At the r2SCAN+rVV10 level, the (100) surface plane of NiTaCs2S4 (space group C2/c) shows a surface energy σ of 0.2 J m-2.
At the r²SCAN level, the (100) surface plane of Ni5SrP2 (space group Immm) shows a surface energy σ of 1.3 J m-2.
According to r²SCAN, the (001) surface plane of Sn2AgAs3 (space group Cc) has a surface energy σ of 0.6 J m-2.
At the r2SCAN+rVV10 level, the (211) surface plane of Pb2Cs2Te3 (space group I213) (remark: may be polar) shows a surface energy σ of 0.2 J m-2.
At the r2SCAN+rVV10 level, the (201) surface plane of Pd2Sr2Sb (space group C2/c) shows a surface energy σ of 0.9 J m-2.
According to r2SCAN+rVV10, the (012) surface plane of Pd7Se2 (space group P21/c) has a surface energy σ of 1.3 J m-2.
According to r²SCAN, the (210) surface plane of Al31LuSb16P16 (space group C2) has a surface energy σ of 0.8 J m-2.
According to r2SCAN+rVV10, the (100) surface plane of GdKRb2I6 (space group C2) (remark: perhaps lowered by a distortion) has a surface energy σ of 0.2 J m-2.